{"compound": "CoNi₂Pt", "space_group": "P4/mmm", "method": "DFT-r2SCAN", "ħω_p (intraband, unscreened) [eV]": 6.57, "minimum unscreened plasma energy over polarizations [eV]": 6.51, "localised surface plasmon Q factor (−ε1/ε2) for 633 nm light": 0.34, "percentage of solar radiation absorbed by an opaque slab [%]": 31, "light transmittance τv of a 10 nm layer [%]": 15, "spectral width of the indefinite-permittivity range [eV]": 0.00}
{"compound": "Cu₂UO₂(AsO₄)₂", "space_group": "C2/m", "method": "r2SCAN+U", "n(As 4s) per atom summed over filled states": 0.5, "normalized first moment of the occupied As 4s projected density of states about the VBM [eV]": -8.77, "n(As 4p) per atom summed over filled states": 1.2, "normalized first moment of the occupied As 4p projected density of states about the VBM [eV]": -4.86, "n(O 2p) per atom summed over filled states": 4.8, "normalized first moment of the occupied O 2p projected density of states about the VBM [eV]": -2.55}